Computed values

We ran r2SCAN on Mg2Pb3S5 (space group #166) (-1% uniaxial strain parallel to [1-100]) and found that its average transverse strain is 0.302 %.
We ran Tersoff (force field) on 15R-SiC (space group #160) (-1.6% uniaxial strain parallel to [11-20]) and found that its ΔE vs. the undeformed cell is 3.762 meV per atom and its applied uniaxial stress (σ > 0 for tension) is -7.263 GPa.
We ran PBEsol on Mg2ZnY2Mn (space group I4mm) and found that its mass per unit volume is 4.439 g/cc, its average nearest-neighbor distance is 2.944 Å, its cell parameter a is 4.882 Å, its lattice parameter c is 21.77 Å, its average distance from Mg to its 12 nearest neighbors is 3.157 Å and its average distance from Zn to its 12 nearest neighbors is 3.142 Å.
When Sc2N (space group #186) is calculated with r2SCAN+D3(BJ)-ATM, the volume per atom is 16 Å³/atom.
When InSbS4 (space group #82) is calculated with PBEsol, the harmonic average of the effective mass of holes over crystal directions is 0.532 m_0, the Hill-averaged shear modulus GH is 7.73 GPa, the Hill-averaged Young's modulus is 19.43 GPa, the elastic stiffness constant C11 is 21.75 GPa and the elastic stiffness constant C12 is 3.00 GPa.
When LaMnGa (space group P4/nmm) is calculated with HSE06 (remark: not the ground state; doubtful), the volume per atom is 25 Å³/atom.
When In2GaAsP2 (space group #119) is calculated with HSE06, the cell parameter a is 4.106 Å, the lattice parameter c is 17.58 Å, the mass per unit volume is 4.889 g/cc, the average nearest-neighbor distance is 2.494 Å and the average distance from In to its 4 nearest neighbors is 2.576 Å.
We ran rVV10 on SnGe3S4 (space group #6) (+2.4% biaxial strain parallel to (001)) and found that its volume per atom is 24 Å³/atom.